r2SCAN meta-GGA predicts that Hf2AsP [P63/mmc, hexagonal] has a stiffness matrix element C11 of 220 GPa, a stiffness matrix element C12 of 96.6 GPa, a stiffness matrix element C13 of 104 GPa, a stiffness matrix element C33 of 257 GPa and a stiffness matrix element C44 of 133 GPa.
r2SCAN meta-GGA predicts that BaCu2BSe4 [I-42m, tetragonal] has a stiffness matrix element C11 of 103 GPa, a stiffness matrix element C12 of 65.1 GPa, a stiffness matrix element C13 of 44.4 GPa, a stiffness matrix element C33 of 67.1 GPa, a stiffness matrix element C44 of 21.5 GPa and a stiffness matrix element C66 of 42.0 GPa.
r2SCAN+rVV10 gives P2N7H12Br [P-1, triclinic] a stiffness matrix element C11 of 18.9 GPa, a stiffness matrix element C12 of 11.5 GPa, a stiffness matrix element C13 of 12.5 GPa, a stiffness matrix element C22 of 30.4 GPa, a stiffness matrix element C23 of 15.3 GPa and a stiffness matrix element C33 of 39.4 GPa.
r2SCAN meta-GGA gives Ta2NbRh [Ama2, orthorhombic] a stiffness matrix element C11 of 456 GPa, a stiffness matrix element C12 of 117 GPa, a stiffness matrix element C13 of 117 GPa, a stiffness matrix element C22 of 370 GPa, a stiffness matrix element C23 of 203 GPa and a stiffness matrix element C33 of 369 GPa.
r2SCAN meta-GGA predicts that SrAg2ZnF8 [P-1, triclinic] has a stiffness matrix element C45 of -4.4 GPa, a stiffness matrix element C46 of -3.1 GPa and a stiffness matrix element C56 of -3.0 GPa.
r2SCAN meta-GGA predicts that Y4GaAsS2 [P2/m] has a stiffness matrix element C44 of 68.7 GPa, a stiffness matrix element C55 of 64.7 GPa, a stiffness matrix element C66 of 46.3 GPa, a stiffness matrix element C15 of -12.4 GPa, a stiffness matrix element C25 of 20.8 GPa and a stiffness matrix element C35 of 1.2 GPa.
r2SCAN+rVV10 gives Y6NiBr10 [P-1, triclinic] a stiffness matrix element C44 of 14.4 GPa, a stiffness matrix element C55 of 13.3 GPa, a stiffness matrix element C66 of 13.9 GPa, a stiffness matrix element C14 of 0.8 GPa, a stiffness matrix element C15 of 0.3 GPa and a stiffness matrix element C16 of -0.8 GPa.
r2SCAN meta-GGA gives KCu2NbS4 [Ama2] a stiffness matrix element C11 of 41.7 GPa, a stiffness matrix element C12 of 12.8 GPa, a stiffness matrix element C13 of 10.0 GPa, a stiffness matrix element C22 of 33.3 GPa, a stiffness matrix element C23 of 11.0 GPa and a stiffness matrix element C33 of 91.5 GPa.
r2SCAN+rVV10 gives PH4I [P4/nmm] a stiffness matrix element C11 of 30.4 GPa, a stiffness matrix element C12 of 5.0 GPa, a stiffness matrix element C13 of 13.9 GPa, a stiffness matrix element C33 of 27.7 GPa, a stiffness matrix element C44 of 13.8 GPa and a stiffness matrix element C66 of 6.0 GPa.
r2SCAN meta-GGA gives Sr2Ag3AuAl4 [P-4m2, tetragonal] a stiffness matrix element C11 of 109 GPa, a stiffness matrix element C12 of 29.0 GPa, a stiffness matrix element C13 of 58.4 GPa, a stiffness matrix element C33 of 87.7 GPa, a stiffness matrix element C44 of 30.7 GPa and a stiffness matrix element C66 of 22.4 GPa.
r2SCAN+rVV10 gives K2Cu5Te5 [Cmcm, orthorhombic] a stiffness matrix element C11 of 75.5 GPa, a stiffness matrix element C12 of 18.9 GPa, a stiffness matrix element C13 of 14.8 GPa, a stiffness matrix element C22 of 46.7 GPa, a stiffness matrix element C23 of 17.4 GPa and a stiffness matrix element C33 of 61.6 GPa.
r2SCAN+rVV10 gives AgPdTe4 [C2/m, monoclinic] a stiffness matrix element C46 of -6.3 GPa.
r2SCAN+U gives Ba2MnSnO6 [Fm-3m, cubic] a stiffness matrix element C11 of 295 GPa, a stiffness matrix element C12 of 96.3 GPa and a stiffness matrix element C44 of 118 GPa.
r2SCAN meta-GGA predicts that LuCoC2 [Amm2, orthorhombic] has a stiffness matrix element C44 of 150 GPa, a stiffness matrix element C55 of 90.1 GPa and a stiffness matrix element C66 of 91.0 GPa.
r2SCAN+rVV10 gives AgW2O2F9 [P2/c, monoclinic] a stiffness matrix element C11 of 60.8 GPa, a stiffness matrix element C12 of 14.7 GPa, a stiffness matrix element C13 of 15.6 GPa, a stiffness matrix element C22 of 45.4 GPa, a stiffness matrix element C23 of 9.6 GPa and a stiffness matrix element C33 of 41.1 GPa.
r2SCAN meta-GGA gives Y2Zn [I4/mmm, tetragonal] a stiffness matrix element C11 of 97.1 GPa, a stiffness matrix element C12 of 28.1 GPa, a stiffness matrix element C13 of 36.8 GPa, a stiffness matrix element C33 of 80.0 GPa, a stiffness matrix element C44 of 45.3 GPa and a stiffness matrix element C66 of 33.9 GPa.